Computed values

1. InSb (F-43m) with Y on 3.12% of the In sites (4.5×10²⁰ cm⁻³), periodic array of neutral dopants, at the undoped r2SCAN+rVV10 lattice, no spin-orbit coupling: DFT-r2SCAN (remark: not checked against measurements) conduction band velocity renormalization v/v_undoped at the nominal Fermi level for one electron per dopant (corrected for Brillouin-zone folding) 0.96, unfolded conduction-band spectral weight at the Fermi level expected for one electron per dopant 92 %, Y character of the conduction band at the Fermi level corresponding to one electron per dopant 1.5 %, site-projected conduction-band weight (replaced atom, before doping, at the level reached with one electron per dopant) 1.7 %
2. the second transition state in the aqueous oxidation of the Ga-P bond of Ga(OH)2(H2O)-PH2 (a cluster model of GaP) by H2O2, no further explicit waters, etchant at 1 mol/L, multistep oxidation; at this point: 3 H transfers: ωB97M-V/SMD//B3LYP-D4 Ga-P Wiberg bond order (bond to the leaving group) 0.77, q_IAO(central Ga) 1.15 e, IAO charge q(P) of the leaving atom -0.05 e
3. hydroxylated anatase TiO2(001) surface (4.7 terminal OH/nm²), surface O atom (bonded to H and 2 Ti; 1.3 Å below the adsorbate-free surface's top heavy atom) beside intact adsorbed SiHCl3, surface coverage 0.78 nm⁻²: r²SCAN ΔSCF on r²SCAN+rVV10 geometries (remark: its lab check passed, but had no case like this; the real surface's full reconstruction is left out) EB(O 1s) (adsorbate-free surface E_vac = 0, calibrated to one experimental line) 536.99 eV, XPS chemical shift of O 1s from the substrate component 1.34 eV, O 1s core-level shift excluding final-state screening, relative to the same line of the substrate 0.29 eV, relaxation contribution to the O 1s chemical shift with respect to the substrate peak 1.05 eV
4. clean (110) surface of tantalum, surface Ta atom (bonded to H and 10 Ta, and to B of the adsorbate; 0.1 Å above the adsorbate-free surface's top heavy atom; one of 3 alike) beside the adsorbed product of the step BH3 → BH2* + H*, surface coverage 0.81 nm⁻²: r²SCAN ΔSCF on r²SCAN+rVV10 geometries (remark: its lab check passed, but had no case like this; the product may have lower forms) BE(Ta 4f7/2) relative to the Fermi edge with single-line experimental calibration 21.93 eV, XPS chemical shift of Ta 4f7/2 from the substrate component 0.36 eV, Ta 4f7/2 core-level shift excluding final-state screening, relative to the same line of the substrate 0.38 eV, relaxation contribution to the Ta 4f7/2 chemical shift with respect to the substrate peak -0.02 eV